DFT (r2SCAN) gives sigma-9 (114)[1-10] symmetric tilt grain boundary in bcc W containing Ti (one solute per 0.85 nm² of boundary area) (remark: not checked against measurements) a solute segregation energy at the as-cleaved fracture surface, no redistribution to more stable sites, relative to a substitutional site in bulk W (negative means attraction to the surface) of -0.53 eV.